Calculated properties

r2SCAN run on orthorhombic Sr3Pd3Ga2 (Cmcm, no. 63) finished: volume = 24.1 Å³ per atom
r2SCAN run on YMgCo (Cmcm) finished: volume = 22.0 Å³ per atom
r2SCAN run on tetragonal Rb2EuP4O12 (I-4, no. 82) finished: volume = 15.6 Å³ per atom
r2SCAN run on CaMg2CuAu4 (R-3m) finished: volume = 18.9 Å³ per atom
r²SCAN+rVV10 run on tetragonal TaSiTe (P4/nmm, no. 129) finished: volume = 21.0 Å³ per atom
r2SCAN run on Nb2RhSi2 (C2/m) finished: volume = 15.1 Å³ per atom
r2SCAN run on monoclinic La2PtGa2 (C2/m, no. 12) finished: volume = 25.1 Å³ per atom
r2SCAN run on tetragonal YZr2Ru3 (P4/mmm, no. 123) finished: volume = 18.1 Å³ per atom